Calculated properties

CuYO$_{3}$ in R$\bar{3}$c, No. 167 by SevenNet-0 (machine-learned potential) (remark: without LO-TO splitting) => highest optical phonon frequency at Γ 540 cm⁻¹
TiMoReS6 in Cm, +3.6% uniaxial strain along [100] by rev-vdW-DF2 => DOS within ~0.2 eV of E$_{F}$ 0.212 states/eV per atom, strain energy 1.832 meV atom⁻¹, σ$_{uniaxial}$ (tensile > 0) 0.814 GPa
PtIn2GeO6 in R3, +1.2% uniaxial strain along [0001] by vdW-DF2 => volume 13.9 Å³ per atom
AlGa$_{2}$Fe$_{5}$ in I4/mmm, No. 139, spins ferromagnetic by LDA => magnetization M 0.91 μ_B/atom